First-principles data

* RhPt₄Al₅ (space group P4/m, #83), neutral aluminum vacancy (V(Al)) (14-fold site), 30-atom host supercell, chemical potentials taken from the elemental phases: r2SCAN+SOC (remark: doubtful: it includes the strain energy of another functional's geometry) defect formation energy 1.66 eV